Calculated properties

[r²SCAN+rVV10] monoclinic C₄H₈N₄ [P2₁/c]: calculated band gap = 5.21 eV
[r²SCAN+rVV10] Ra(OH)At·4H2O [P-1]: calculated band gap = 3.35 eV
[r²SCAN+rVV10] BaAgBiCl6 [P-31c]: calculated band gap = 3.06 eV
[hybrid DFT (HSE06)] tetragonal potassium nickel bromide K₂NiBr₅ [P4/mmm]: calculated band gap = 0.00 eV
[r²SCAN+rVV10] monoclinic C₇H₁₂N₂O₆ [P2₁]: calculated band gap = 2.81 eV
[hybrid DFT (HSE06)] HgMnF2 [R-3m]: calculated band gap = 0.36 eV
[hybrid DFT (HSE06)] monoclinic C₈H₇ClO₂S [P2₁/c]: calculated band gap = 3.97 eV
[hybrid DFT (HSE06)] monoclinic copper gallium fluoride Cu₃GaF₈ [C2]: calculated band gap = 0.00 eV